Calculated properties

| Compound | Symmetry | Theory | Result | experiment |
|---|---|---|---|---|
| phosphorus | No. 36 | HSEsol | ε(0) 7 | P (phase not stated): static permittivity = 4.1 |
| (BF3)(SOF2)(CF4)2 | No. 1 | r2SCAN+D4 | net spin moment 0.0 μ_B/atom | - |
| CuPN2 | No. 119 | r2SCAN meta-GGA | bulk modulus K 211 GPa | - |
| Ga2Se5 (211) | No. 87 | r2SCAN meta-GGA | surface energy per unit area 0.3 J/m^2 | - |